First-principles data

* zinc-blende GaAs (space group F-43m), As on Ga's site next to O on As's site, charge +1, C3v symmetry, atom: the defect's O, with 3 Ga as neighbours: r2SCAN Einstein frequency along the stiffest axis (all other atoms fixed) 407 cm-1, single-atom vibrational frequency along the axis of intermediate stiffness with all other atoms frozen 406 cm-1, ν̃_E (softest axis, all other atoms fixed) 260 cm-1